Simulation summary

[HSE06-D3(BJ)//r2SCAN+rVV10 with a ωB97M-V cluster correction] a-SiO2 (4.1 OH/nm²), reaction O-H* + O-BF2* → (O)2BF* + HF (later ligand exchange; following O-H* + BF3 → O-BF2* + HF; the grafted B is bonded to one O and one OH of the surface), lateral cell size 1.45 nm² (remark: r2SCAN+rVV10 missed its lab check on barriers; one patch of a glass that a learned potential made): activation energy Ea = 1.09 eV, E(TS) − E(adsorbed products) = 0.63 eV
[PBE0-D3(BJ)//ωB97X-D3(BJ)] the reactant complex of the gas-phase abstraction Pt(acac)2 + CH3 → Pt(CH3C(O)CHC(CH2)O)(acac) + CH4, doublet; acac: acetylacetonate (remark: not checked against measurements): relative enthalpy ΔH at 298 K (isolated reactants taken as zero) = -5.6 kJ/mol
[RPBE//rev-vdW-DF2] reaction CuI* + Al* → AlI* + Cu* on Al/Cu-terminated θ-CuAl2(101) (remark: this method puts whole depositions too far uphill): energy change of the surface reaction, each species adsorbed on its own = -0.15 eV
[r2SCAN ΔSCF on r2SCAN+rVV10 geometries] clean (10-10) surface of β-Si3N4, Si atom (bonded to 3 C and N) of intact adsorbed SiMe3(NMe2), at a coverage of 0.76/nm² (remark: its lab check passed, but had no case like this; a bond of the surface opens): Si 2p3/2 BE (vs. E_vac of the adsorbate-free surface, one-point calibration to experiment) = 107.20 eV, EB(Si 2p3/2) − EB(substrate Si 2p3/2) = -0.19 eV, initial-state contribution to the Si 2p3/2 core-level shift relative to the substrate peak = -0.57 eV, final-state contribution to the Si 2p3/2 core-level shift relative to the substrate peak = 0.38 eV
[r2SCAN+rVV10] hydroxylated monoclinic ZrO2(-111), with 4.5 bridging OH per nm², reaction O-Zr(NEt2)3* + H2O → O-Zr(NEt2)2(OH)* + HNEt2 (co-reactant's ligand exchange; following O-H* + Zr(NEt2)4 → O-Zr(NEt2)3* + HNEt2; the grafted Zr is bonded to two O of the surface), 1.33 nm² cell (remark: charges from the smooth valence density): AIM charge of the reacting Zr atom in the transition structure = 2.49 e, AIM charge of the reacting N atom in the transition structure = -1.28 e, AIM charge of the reacting O atom in the transition structure = -1.28 e, AIM charge of the reacting H atom in the transition structure = 0.57 e
[r2SCAN-D4//ωB97X-D3(BJ)] silylation channel of the gas-phase IrCl(CO)3 + SiH2Cl2 reaction leading to Ir(SiHCl2)(CO)3 + HCl (remark: not checked against measurements): TS enthalpy at 298 K relative to separated reactants (singlet pathway, step 1 of 2) = 9.6 kJ/mol
[DD-PBE0 on HSE06 geometries] zinc-blende BN, vacancy–Si complex (V_B–Si_B), charge 0, spin 1, about Cs symmetry, nucleus: B with 4 N at 1.53 to 1.58 Å, 1.53 Å from the atom with the most spin, mean of 2 alike: ¹¹B Fermi contact term A_iso = -9.51 MHz, axial part b of the boron-11 hyperfine tensor (where A∥ = a + 2b) = 1.56 MHz, e²qQ/h for ¹¹B = 0.32 MHz, Voronoi spin population of the atom = -0.005 electrons
[r2SCAN meta-GGA] w-ZnO with 8.33% Y and 4.17% compensating vacancies on the cation sublattice, zero stress, one Zn42Y4O48 SQS supercell, coherent switching path through the planar layered-hexagonal structure (remark: not checked against measurements): ferroelectric switching energy barrier = 117.5 meV per formula unit, ΔE between final and initial polarization states, E_final − E_initial, with dopants kept on their original sites = -2.1 meV per formula unit